DFT results

- cubic potassium zinc trifluoride, neutral F self-interstitial, simulation box of 35 atoms: r²SCAN total magnetic moment per cell 1 μ_B, maximum spin magnetic moment on a single atom 0.079 μ_B
- ordered InAs0.5Sb0.5(11-20) (space group P3m1, trigonal), d_slab = 9.0 Å: HSE ionisation energy 5.26 eV
- Bi2Al4O9 (space group Pbam), neutral O vacancy (site 3 of 4), 30-atom cell: r²SCAN calculated largest spacing between adjacent energy levels near the Fermi level 1.852 eV, calculated electronic gap between occupied and empty levels 1.852 eV
- YSc2N3 (space group Cmcm, orthorhombic): B3LYP calculated bandgap energy 1.99 eV
- TaZr3Si4 (space group Pm): MACE-MPA-0 (machine-learned potential) E_f -0.82 eV per atom
- MoSSe (space group P63mc, hexagonal), two-dimensional structure, 5 layers thick: GGA-PBEsol (remark: doubtful) ionisation energy 3.65 eV
- ε-FeSi-type nickel monosilicide, substitutional Al on the Ni site, with 25% aluminum: r²SCAN a 4.678 angstrom, doped-site bond distance d_avg, averaged over the 7 nearest neighbours 2.520 angstrom, lattice volume change on a per-atom basis 11.35 %
- RbInS2(110) (space group I-42d, tetragonal), d_slab = 5.2 Å: HSE06@PBE calculated bandgap energy 3.66 eV
- ordered In0.5Al0.25Ga0.25Sb (space group R3m, rhombohedral): GGA-PBE a 4.548 angstrom, c-axis lattice parameter 44.57 angstrom
- 2H-stannic sulfide, two-dimensional structure, 1 monolayer: HSE06@PBE ionisation energy 7.32 eV [observed: SnS2 (P-3m1): ionisation energy = 6.54 eV]
- ordered Mg0.2Cd0.6Zn0.2Te(11-20) (space group R3m, rhombohedral), d_slab = 4.5 Å: LAK (remark: doubtful: it includes the strain energy of another functional's geometry) surface formation energy 0.24 J/m2
- TiPtSe2Te2 (space group Pm, monoclinic): DFT-LDA (remark: doubtful: it includes the strain energy of another functional's geometry) E_f -0.60 eV per atom
- CdCl2-type cadmium dibromide, neutral Br self-interstitial, simulation box of 36 atoms: PBE+D3(BJ) total magnetic moment per cell 1 μ_B, maximum spin magnetic moment on a single atom 0.357 μ_B
- epsilon-gallium monotelluride (space group P-6m2, hexagonal), substitutional P on the Te site (site 1 of 2), 1 in every 16 substituted: r²SCAN+D3(BJ) (remark: doubtful) ΔE_sub 0.81 eV
- B2 IrAl (space group Pm-3m, cubic): GGA-PBE cell volume per atom 13.7 Å3/atom
- Ce2SiGe (space group Pmn21): MACE-MPA-0 (machine-learned potential) isotropic shear modulus μ (Hill approximation) 36.12 GPa, E_Hill 90.78 GPa
- HfTa2Mo2WC6 (space group Pm, monoclinic): SCAN (remark: doubtful: it includes the strain energy of another functional's geometry) E_f -0.29 eV per atom
- hematite (iron sesquioxide), (0001) surface, d_slab = 8.8 Å: DFT-LDA (remark: doubtful: the cells may be in different spin or electronic states, so their differences needn't come from the stated change) net magnetization 1.08 μ_B/atom
- TaAsP (space group Cm, monoclinic): GGA-PBE average DOS within approximately ±0.4 eV of the Fermi level 0.123 states/eV per atom
- ordered Ta0.25Nb0.75N (space group Imm2, orthorhombic): GGA-PBEsol average DOS within approximately ±0.2 eV of the Fermi level 0.197 states/eV per atom, isotropic shear modulus μ (Hill approximation) 215.3 GPa, E_Hill 535.2 GPa
- defect chalcopyrite mercury indium selenide, substitutional Au on the Hg site, 1 in every 5 substituted: revTPSS (remark: doubtful: it includes the strain energy of another functional's geometry) ΔE_sub 1.51 eV
- Hf4CN3 (space group Pm-3m, cubic), neutral vacancy on the Hf sublattice (next to 6 N), simulation box of 32 atoms: GGA-PBEsol average DOS within approximately ±0.4 eV of the Fermi level 0.222 states/eV per atom
- delta-Pd2Al3 (space group P-3m1, trigonal), substitutional Pt on the Pd site, 1 in every 12 substituted: GGA-PBE a 4.234 angstrom, c-axis lattice parameter 5.234 angstrom, doped-site bond distance d_avg, averaged over the 11 nearest neighbours 2.712 angstrom, lattice volume change on a per-atom basis 0.020 %
- Bi2CoAlO6 (space group Pmm2, orthorhombic), neutral vacancy on the O sublattice (next to 2 Al), vs. pure elements, 30 atoms/cell: rev-vdW-DF2 (remark: not the ground state) E_f 2.76 eV